Formula; Space group; Functional; Direct absorption edge (α = 1 μm⁻¹) [eV]; Computed energy difference ΔE (absorption onset minus band gap) [eV]; Direct absorption edge (α = 10 μm⁻¹) [eV]; Direct optical absorption coefficient α at λ = 589 nm [per μm]; Ideal solar conversion efficiency of a 0.5 micron thick PV cell without phonon-assisted absorption [%]
LaSCl; P4/nmm; r²SCAN+rVV10 shifted to the HSE06 gap; 4.05; 0.31; 4.14; 0.00; 0.0